CaFe$_3$Si$_4$O$_{12}$ [No. 4], temperature: 300 / Boltzmann equation in the hybrid HSE06 / phonon ⟨Γ/ω⟩ at room temperature (HSE06, BTE) 2.10 % / coherence fraction κ$_C$/κ$_L$ at room temperature (HSE06, BTE) 18.70 %
Dy$_2$GeBr$_2$ [No. 164] / DFT-HSE06 (remark: 4f levels left out) / calculated VBM–CBM gap 0.4 eV
NaFeSnO$_4$ [No. 14] / r2SCAN+U / total magnetic moment per atom 0.0 μ_B/atom
Zn2Sn2Sb3P [C2] / r2SCAN+rVV10 / highest principal lattice thermal conductivity (LTC) at room temperature from an r2SCAN phonon BTE calculation 10.95 W m⁻¹ K⁻¹
Tb$_2$NCl$_2$ [No. 164], (0001) face / r2SCAN+D4 / surface energy σ 0.1 J m-2
orthorhombic ZnSnN2 [Pna21], (210) surface / r2SCAN+rVV10 (remark: may be polar) / surface energy σ 1.9 J m-2
Sc$_4$Pd$_2$In$_5$ [No. 55], (130) face / DFT-r2SCAN / workfunction 4.1 eV
Y8P4S3 [C2/m] / anisotropic Eliashberg theory in r2SCAN / anisotropic Eliashberg Tc with the r2SCAN functional (incl. SOC correction, if any) 0.1 K
Al$_{23}$B$_{50}$ [No. 2], (10$\bar{1}$) face / DFT-r2SCAN / surface energy σ 1.9 J m-2
Y$_8$ZrN$_6$ [No. 148] / DFT-r2SCAN / r2SCAN electron-phonon resistivity at room temperature in the lowest-resistivity direction 27.25 μΩ cm
AgCu$_2$PS$_4$ [No. 121], (101) face / DFT-r2SCAN / surface energy σ 0.4 J m-2
Y$_{12}$Ni$_6$Zn [No. 204], (211) face / DFT-r2SCAN / workfunction 3.0 eV